HSE06 ΔSCF on r2SCAN+rVV10 geometries gives a surface Si atom (bonded to 3 Si, and to N of the adsorbate; 0.4 Å below the adsorbate-free surface's top heavy atom) beside intact adsorbed aniline on bare Si(100), with buckled dimers (p(2×2)) (coverage 0.85 per nm²) a Si 2p3/2 core ionization energy (relative to the vacuum level of the surface with no adsorbate, calibrated using one experimental peak) of 105.22 eV and a Si 2p3/2 chemical shift referenced to the substrate's own Si 2p3/2 line of 0.93 eV.